DFT-PBE gives HfGeSi4N8 (space group #82) (+1% uniaxial strain along [001]) (remark: doubtful) a hole eff. mass (directional harmonic avg.) of 2.319 mₑ.
DFT-PBEsol predicts that PbSrHfZrO6 (space group #216) (remark: doubtful) has a hole eff. mass (directional harmonic avg.) of 1.474 mₑ.
DFT-r2SCAN gives ordered Ge0.125Si0.875C (space group #156) (-2.25% uniaxial strain along [0001]) a hole eff. mass (directional harmonic avg.) of 0.703 mₑ.
PBE+D3(BJ) gives edgarbaileyite (Hg6Si2O7) (-0.8% uniaxial strain along [100]) a hole eff. mass (directional harmonic avg.) of 0.758 mₑ, a total energy per atom referenced to zero strain of 0.501 meV/atom and a uniaxial normal stress (compression negative) of -1.113 GPa.